DFT results

At the r2SCAN+U level, BiFeO6Tl2 (space group C2/c) shows a 6s orbital population per Tl atom (occupied states) of 0.8, a thallium 6s band centre (filled states only, valence band top at zero) of -5.55 eV, a 6p orbital population per Tl atom (occupied states) of 0.8, a thallium 6p band centre (filled states only, valence band top at zero) of -3.16 eV, a 6s orbital population per Bi atom (occupied states) of 1.7 and a bismuth 6s band centre (filled states only, valence band top at zero) of -8.12 eV. At the DFT (r2SCAN) level, AgS2Ti (space group R-3m) shows a 4d orbital population per Ag atom (occupied states) of 9.8, a DOS-weighted average of E − EF over occupied Ag 4d states of -4.67 eV, a 3d orbital population per Ti atom (occupied states) of 2.8, a DOS-weighted average of E − EF over occupied Ti 3d states of -3.20 eV, a 3p orbital population per S atom (occupied states) of 4.7 and a DOS-weighted average of E − EF over occupied S 3p states of -4.15 eV. At the DFT (r2SCAN) level, Ac3O8Rb4Y (space group R-3m) shows a 5f orbital population per Ac atom (occupied states) of 0.5, an actinium 5f band centre (filled states only, valence band top at zero) of -1.15 eV, a 2p orbital population per O atom (occupied states) of 4.9 and an oxygen 2p band centre (filled states only, valence band top at zero) of -1.19 eV. At the r2SCAN+rVV10 level, C7H5ClN2O2 (space group P-1) shows a 2p orbital population per C atom (occupied states) of 2.4, a carbon 2p band centre (filled states only, valence band top at zero) of -5.55 eV, a 1s orbital population per H atom (occupied states) of 0.6, a hydrogen 1s band centre (filled states only, valence band top at zero) of -6.10 eV, a 2p orbital population per O atom (occupied states) of 4.3 and an oxygen 2p band centre (filled states only, valence band top at zero) of -4.35 eV. At the r2SCAN+rVV10 level, EuKPSe4 (space group P2_1/m) shows a 4p orbital population per Se atom (occupied states) of 4.6 and a selenium 4p band centre (filled states only, valence band top at zero) of -3.62 eV. According to r2SCAN+rVV10, C3H10I3NO3Pb (space group C2) has a 6p orbital population per Pb atom (occupied states) of 1.6, a lead 6p band centre (filled states only, valence band top at zero) of -3.12 eV, a 2p orbital population per C atom (occupied states) of 2.5, a carbon 2p band centre (filled states only, valence band top at zero) of -5.77 eV, a 2p orbital population per O atom (occupied states) of 4.7 and an oxygen 2p band centre (filled states only, valence band top at zero) of -5.04 eV. According to r2SCAN+rVV10, Hf2S7Sb2 (space group Imm2) has a 5d orbital population per Hf atom (occupied states) of 2.7, a 5s orbital population per Sb atom (occupied states) of 1.8, an antimony 5s band centre (filled states only, valence band top at zero) of -8.25 eV, a 5p orbital population per Sb atom (occupied states) of 2.4, a 3p orbital population per S atom (occupied states) of 4.6 and a sulfur 3p band centre (filled states only, valence band top at zero) of -2.54 eV. At the DFT (r2SCAN) level, CoInIrZr (space group F-43m) shows a 4d orbital population per Zr atom (occupied states) of 3.1, a DOS-weighted average of E − EF over occupied Zr 4d states of -2.75 eV, a 3d orbital population per Co atom (occupied states) of 7.8, a DOS-weighted average of E − EF over occupied Co 3d states of -2.09 eV, a 5d orbital population per Ir atom (occupied states) of 8.0 and a DOS-weighted average of E − EF over occupied Ir 5d states of -2.86 eV. According to DFT (r2SCAN), Ga11Sr3 (space group Immm) has a 4s orbital population per Ga atom (occupied states) of 1.2, a DOS-weighted average of E − EF over occupied Ga 4s states of -6.10 eV, a 4p orbital population per Ga atom (occupied states) of 2.2 and a DOS-weighted average of E − EF over occupied Ga 4p states of -3.19 eV. According to r2SCAN+rVV10, CeK2Se3 (space group C2/m) has a 3p orbital population per K atom (occupied states) of 6.0, a potassium 3p band centre (filled states only, valence band top at zero) of -12.61 eV, a 5d orbital population per Ce atom (occupied states) of 2.1, a 4f orbital population per Ce atom (occupied states) of 1.0, a cerium 4f band centre (filled states only, valence band top at zero) of -0.32 eV and a 4p orbital population per Se atom (occupied states) of 4.8. According to DFT (r2SCAN), CaCu4Pd (space group P-6m2) has a 4d orbital population per Pd atom (occupied states) of 9.6, a DOS-weighted average of E − EF over occupied Pd 4d states of -3.23 eV, a 3d orbital population per Cu atom (occupied states) of 9.8 and a DOS-weighted average of E − EF over occupied Cu 3d states of -2.94 eV. According to DFT (r2SCAN), BiRhTe (space group P2_13) has a 6s orbital population per Bi atom (occupied states) of 1.8, a bismuth 6s band centre (filled states only, valence band top at zero) of -10.93 eV, a 6p orbital population per Bi atom (occupied states) of 3.0, a bismuth 6p band centre (filled states only, valence band top at zero) of -2.96 eV, a 4d orbital population per Rh atom (occupied states) of 8.4 and a rhodium 4d band centre (filled states only, valence band top at zero) of -2.44 eV. At the DFT (r2SCAN) level, NiPd3Pt4 (space group C2/m) shows a 3d orbital population per Ni atom (occupied states) of 8.7, a DOS-weighted average of E − EF over occupied Ni 3d states of -2.08 eV, a 4d orbital population per Pd atom (occupied states) of 9.2, a DOS-weighted average of E − EF over occupied Pd 4d states of -2.90 eV, a 5d orbital population per Pt atom (occupied states) of 9.0 and a DOS-weighted average of E − EF over occupied Pt 5d states of -3.25 eV. At the r2SCAN+rVV10 level, Cs3PaPu2Se6 (space group C2/m) shows a 5f orbital population per Pu atom (occupied states) of 5.5, a DOS-weighted average of E − EF over occupied Pu 5f states of -0.91 eV, a 4p orbital population per Se atom (occupied states) of 4.7 and a DOS-weighted average of E − EF over occupied Se 4p states of -3.53 eV. According to DFT (r2SCAN), FO5TiTlW (space group Ima2) has a 5d orbital population per W atom (occupied states) of 3.0, a tungsten 5d band centre (filled states only, valence band top at zero) of -4.01 eV, a 2p orbital population per O atom (occupied states) of 4.8, an oxygen 2p band centre (filled states only, valence band top at zero) of -2.14 eV, a 2p orbital population per F atom (occupied states) of 5.6 and a fluorine 2p band centre (filled states only, valence band top at zero) of -4.15 eV. According to DFT (r2SCAN), LaP2Pd2 (space group P4/nmm) has a 3p orbital population per P atom (occupied states) of 3.6 and a DOS-weighted average of E − EF over occupied P 3p states of -4.01 eV. At the r2SCAN+U level, AsCrO6Ti (space group P-31c) shows a 3d orbital population per Cr atom (occupied states) of 4.0, a chromium 3d band centre (filled states only, valence band top at zero) of -2.28 eV, a 3d orbital population per Ti atom (occupied states) of 1.8, a titanium 3d band centre (filled states only, valence band top at zero) of -3.72 eV, a 4s orbital population per As atom (occupied states) of 0.6 and an arsenic 4s band centre (filled states only, valence band top at zero) of -9.80 eV. According to DFT (r2SCAN), O6RhSr2Te (space group C2/m) has a 2p orbital population per O atom (occupied states) of 5.1 and an oxygen 2p band centre (filled states only, valence band top at zero) of -3.83 eV. According to DFT (r2SCAN), InSb3Zr5 (space group P6_3/mcm) has a 5s orbital population per Sb atom (occupied states) of 1.5, a DOS-weighted average of E − EF over occupied Sb 5s states of -10.41 eV, a 5p orbital population per Sb atom (occupied states) of 3.5 and a DOS-weighted average of E − EF over occupied Sb 5p states of -3.83 eV. According to r2SCAN+rVV10, C13H11ClF3NO2 (space group P-1) has a 2p orbital population per C atom (occupied states) of 2.6, a carbon 2p band centre (filled states only, valence band top at zero) of -4.86 eV, a 1s orbital population per H atom (occupied states) of 0.7, a hydrogen 1s band centre (filled states only, valence band top at zero) of -5.08 eV, a 2p orbital population per O atom (occupied states) of 4.6 and an oxygen 2p band centre (filled states only, valence band top at zero) of -3.18 eV. According to r2SCAN+rVV10, CoLa5Sb2 (space group Pbam) has a 5d orbital population per La atom (occupied states) of 2.2, a DOS-weighted average of E − EF over occupied La 5d states of -1.71 eV, a 4f orbital population per La atom (occupied states) of 0.2, a DOS-weighted average of E − EF over occupied La 4f states of -1.50 eV, a 3d orbital population per Co atom (occupied states) of 7.9 and a DOS-weighted average of E − EF over occupied Co 3d states of -1.81 eV. According to DFT (r2SCAN), BiS4Sc8 (space group I4/m) has a 6s orbital population per Bi atom (occupied states) of 1.7, a DOS-weighted average of E − EF over occupied Bi 6s states of -11.49 eV, a 6p orbital population per Bi atom (occupied states) of 3.9, a DOS-weighted average of E − EF over occupied Bi 6p states of -3.17 eV, a 3d orbital population per Sc atom (occupied states) of 2.0 and a DOS-weighted average of E − EF over occupied Sc 3d states of -2.09 eV. According to r2SCAN+U, Co3F5O (space group Cm) has a 3d orbital population per Co atom (occupied states) of 7.0, a cobalt 3d band centre (filled states only, valence band top at zero) of -3.09 eV, a 2p orbital population per O atom (occupied states) of 5.0, an oxygen 2p band centre (filled states only, valence band top at zero) of -2.87 eV, a 2p orbital population per F atom (occupied states) of 5.7 and a fluorine 2p band centre (filled states only, valence band top at zero) of -4.55 eV. According to DFT (r2SCAN), Cr2GeRh5 (space group Pbam) has a 4p orbital population per Ge atom (occupied states) of 2.8 and a DOS-weighted average of E − EF over occupied Ge 4p states of -4.48 eV. At the DFT (r2SCAN) level, Mn2O3Pr2Se2 (space group I4/mmm) shows a 5d orbital population per Pr atom (occupied states) of 1.3, a praseodymium 5d band centre (filled states only, valence band top at zero) of -4.04 eV, a 3d orbital population per Mn atom (occupied states) of 5.3, a manganese 3d band centre (filled states only, valence band top at zero) of -3.21 eV, a 2p orbital population per O atom (occupied states) of 4.9 and an oxygen 2p band centre (filled states only, valence band top at zero) of -4.01 eV. According to DFT (r2SCAN), Ba4CaInAl5 (space group P-6m2) has a 3p orbital population per Al atom (occupied states) of 2.6 and a DOS-weighted average of E − EF over occupied Al 3p states of -2.25 eV. According to r2SCAN+rVV10, C6H4MoN6O8Zn2 (space group I-42m) has a 3d orbital population per Zn atom (occupied states) of 9.9, a zinc 3d band centre (filled states only, valence band top at zero) of -4.36 eV, a 4d orbital population per Mo atom (occupied states) of 3.4, a molybdenum 4d band centre (filled states only, valence band top at zero) of -4.05 eV, a 2p orbital population per C atom (occupied states) of 2.6 and a carbon 2p band centre (filled states only, valence band top at zero) of -4.60 eV. At the DFT (r2SCAN) level, GeNiPd (space group P-62m) shows a 3d orbital population per Ni atom (occupied states) of 8.9, a DOS-weighted average of E − EF over occupied Ni 3d states of -1.89 eV, a 4d orbital population per Pd atom (occupied states) of 9.3, a DOS-weighted average of E − EF over occupied Pd 4d states of -3.48 eV, a 4s orbital population per Ge atom (occupied states) of 1.4 and a DOS-weighted average of E − EF over occupied Ge 4s states of -9.68 eV. At the DFT (r2SCAN) level, AuGaLa4O (space group Cmcm) shows a 5d orbital population per La atom (occupied states) of 2.0, a DOS-weighted average of E − EF over occupied La 5d states of -1.89 eV, a 4f orbital population per La atom (occupied states) of 0.2, a DOS-weighted average of E − EF over occupied La 4f states of -2.20 eV, a 5d orbital population per Au atom (occupied states) of 9.5 and a DOS-weighted average of E − EF over occupied Au 5d states of -4.83 eV. At the DFT (r2SCAN) level, N2STi3 (space group P6_3/mmc) shows a 3d orbital population per Ti atom (occupied states) of 2.6, a DOS-weighted average of E − EF over occupied Ti 3d states of -3.40 eV, a 2p orbital population per N atom (occupied states) of 4.2, a DOS-weighted average of E − EF over occupied N 2p states of -5.44 eV, a 3p orbital population per S atom (occupied states) of 4.6 and a DOS-weighted average of E − EF over occupied S 3p states of -5.59 eV. According to DFT (r2SCAN), GeNaNbO5 (space group P2_1/c) has a 4s orbital population per Ge atom (occupied states) of 0.5, a germanium 4s band centre (filled states only, valence band top at zero) of -6.80 eV, a 4p orbital population per Ge atom (occupied states) of 0.9, a germanium 4p band centre (filled states only, valence band top at zero) of -3.79 eV, a 4d orbital population per Nb atom (occupied states) of 2.5 and a niobium 4d band centre (filled states only, valence band top at zero) of -3.33 eV. According to r2SCAN+U, KNiPO4 (space group Pna21) has a 2p orbital population per O atom (occupied states) of 5.1 and an oxygen 2p band centre (filled states only, valence band top at zero) of -2.96 eV.